DFT results

Crystal  Space group  Theory  Result
Bi₆MoO₁₂  R3̄  HSE06 hybrid DFT  theoretical energy band gap 2.7 eV
ScFeIr₆  Fm3̄m  r2SCAN meta-GGA  largest local moment 3.25 Bohr magnetons; magnetization 0.00 T; magnitude of the spin polarisation of the Fermi-level density of states 0.0 %; energy gain of the FM state over the most stable alternative spin configuration -86 meV per magnetic atom
NaIn₃  Pm3̄m  GGA-PBE  ρ 5.76 g/cm^3; energy relative to competing phases -22 meV/atom; cohesive energy of the solid 2.11 eV/atom; N(EF) 0.51 per eV per atom
MgMn₂As₂  P3̄m1  HSE06 hybrid DFT  theoretical energy band gap 1.5 eV
CaWN2  P63/mmc  r2SCAN meta-GGA  theoretical Eg^dir 1.18 eV
Si7AsH7  P1  r²SCAN+rVV10  V/N 15 A^3/atom
LuSeF  P4/nmm  r2SCAN meta-GGA  formation energy from the elements -3.0 eV/atom
ZnC₄O₄  C2/m  r2SCAN meta-GGA  net magnetic moment μ 0.0 μ_B/atom